First-principles data

LaScPt2Zn (space group I-4m2, #119) by r²SCAN => imaginary part of the interband dielectric function at 0.5 eV 67, imaginary part of the interband dielectric function at 0.75 eV 64, imaginary part of the interband dielectric function at 1 eV 36, imaginary part of the interband dielectric function at 1.25 eV 22, imaginary part of the interband dielectric function at 1.5 eV 15, imaginary part of the interband dielectric function at 2 eV 13